Simulation summary

silver hafnium tungsten oxide (Ag₂HfWO₆) in R3̄, #148 (lattice fixed to that of Na₂HfWO₆) was studied in GGA-PBEsol, where its static dielectric constant ε0 equals 108.2.
Within GGA-PBEsol, the Ti-Pt-Ni-Zn compound TiPtNiZn in F222, #22 (remark: doubtful: the average over energy may be far from the value at the Fermi level itself, and can even change the other way) is found to have an electronic density of states near the Fermi level (within about 0.4 eV) of 0.678 states/eV per atom.
Within GGA-PBEsol, manganese germanide (Mn₃Ge) in I4/mmm, #139 (biaxially strained by -1% in the (100) plane) (remark: not the ground state) is found to have a mean atomic volume of 11.4 Å^3/atom.
Within MACE-MPA-0 (machine-learned potential), barium cadmium copper oxide (BaCdCu₂O₄) in Cmmm, #65 is found to have a K0 of 64 GPa.
NaPt2S3 in R-3m was studied in PET-OMAD-S+D3(BJ) (machine-learned potential), where its polycrystalline shear modulus in the Voigt-Reuss-Hill approximation equals 23.54 GPa, its Hill-averaged Young's modulus equals 61.21 GPa, its second-order elastic constant C11 equals 104.2 GPa, its second-order elastic constant C12 equals 41.06 GPa, its second-order elastic constant C13 equals 24.21 GPa and its second-order elastic constant C33 equals 79.76 GPa.
Within WC, Y3InS6 in R3 is found to have a mean atomic volume of 23.9 Å^3/atom.
In3GaB2P6 in P3m1 was studied in GGA-PBEsol (remark: without LO-TO splitting), where its ω_max(Γ) equals 734 cm⁻¹.
indium gallium nitride (In₂Ga₅N₇) in R3m, #160 was studied in MACE-MPA-0+D3(BJ) (machine-learned potential), where its polycrystalline shear modulus in the Voigt-Reuss-Hill approximation equals 70.85 GPa, its Hill-averaged Young's modulus equals 183.0 GPa, its second-order elastic constant C11 equals 274.8 GPa, its second-order elastic constant C12 equals 93.44 GPa, its second-order elastic constant C13 equals 66.62 GPa and its second-order elastic constant C33 equals 314.9 GPa.
Within WC, MgYPtGe2 in I-4m2 is found to have a lowest optical phonon frequency at Γ (imaginary shown as negative) of 73.90 cm⁻¹.
BaZnCO₃F₂ in P6₃/m, #176 was studied in SevenNet-0 (machine-learned potential), where its formation energy per atom equals -2.38 eV/atom.
Within GGA-PBEsol, the Ca-Ti-Zn-Ga compound CaTiZnGa in F4̄3m, #216 is found to have a longitudinal sound velocity vl (polycrystalline) of 4.672 km s⁻¹, a vt (polycrystal) of 2.439 km s⁻¹ and a Debye temperature from elastic constants of 306.3 K.
ordered In₀.₇₅Ga₀.₂₅Se in Cmcm, #63 was studied in SevenNet-0 (machine-learned potential), where its mean atomic volume equals 28.1 Å^3/atom.
HfNbPd4 in Pmmm (on the lattice of TaNbPd4) was studied in HSE, where its computed band gap Eg equals 0.00 eV.
the W-Pt-Cu compound WPtCu in P4/nmm, #129 was studied in GAM, where its electronic density of states near the Fermi level (within about 0.2 eV) equals 0.409 states/eV per atom.
LaY₂NC₂ in P3̄m1, #164 was studied in AM05, where its electronic density of states near the Fermi level (within about 0.2 eV) equals 1.069 states/eV per atom.
In₄NP₂As in Amm2, #38 was studied in GGA-PBEsol, where its lowest optical phonon frequency at Γ (imaginary shown as negative) equals 37.62 cm⁻¹.
Within HSE, ordered Ta₀.₅Nb₁.₅CN in P6̄m2, #187 is found to have a computed band gap Eg of 0.00 eV.
hafnium platinum nickel germanide (Hf₂PtNiGe₂) in R3m, #160 (lattice fixed to that of Ti₂PtNiGe₂) was studied in HSE (remark: without LO-TO splitting), where its ω_max(Γ) equals 295 cm⁻¹.
Within r²SCAN, ordered Hf₀.₅Zr₀.₅Cu in P4mm, #99 is found to have an in-plane ρ0 × λ (⊥ c) of 9.884 10⁻¹⁶ Ω m² and a product of resistivity and electron mean free path along the c direction of 15.97 10⁻¹⁶ Ω m².
Within GGA-PBEsol, the Fe-Pt-Pd-Ni compound FePtPdNi₅ in P4/mmm, #123 is found to have a second-order elastic constant C13 of 189.2 GPa, a second-order elastic constant C33 of 281.4 GPa, a second-order elastic constant C44 of 133.5 GPa, a largest atomic spin magnetic moment of 2.875 μB, a ν (Hill average) of 0.312 and a longitudinal sound velocity vl (polycrystalline) of 5.570 km s⁻¹.
Lu₄C₂SbAs in P6̄m2, #187 was studied in PET-OMat-S (machine-learned potential) (remark: without LO-TO splitting), where its ω_max(Γ) equals 493 cm⁻¹.
rubidium mercury scandium fluoride (RbHgScF₆) in P312, #149 (-2.4% uniaxial strain parallel to [112̄0]) was studied in SOGGA11-X, where its computed band gap Eg equals 7.73 eV.
ordered CdS₀.₂₅Se₀.₅Te₀.₂₅ in P4̄m2, #115 was studied in WC, where its computed lowest direct band-gap energy E_dir equals 0.501 eV.
Within GGA-PBEsol, ordered In₀.₂₅Ga₀.₅Al₀.₂₅P in P4̄m2, #115 (biaxially strained by +0.5% in the (001) plane) is found to have a mean atomic volume of 21.5 Å^3/atom.